Computed values

At the DFT (r2SCAN) level, HfZrTiRuN4 (space group Pm) (2 + 2 superlattice) shows an average distance d_avg from Ti to the 6 nearest atoms of 2.189 Å and an average distance d_avg from Ru to the 6 nearest atoms of 2.189 Å.